| compound | system | functional | remark | q(E_F = E_VBM), a-La₂O₃ [e] | stable charge state at the CBM of amorphous La₂O₃ [e] |
|---|---|---|---|---|---|
| defect complex of an oxygen vacancy and an added nitrogen atom near the a-La₂O₃/a-SiO₂ heterointerface | at a depth of 0.5 Å in amorphous La₂O₃ from interface 1 | HISS | one site in one model; shallow levels aren't counted; includes a wider rearrangement of the stack; a more oxidized form may be more stable | 3 | -1 |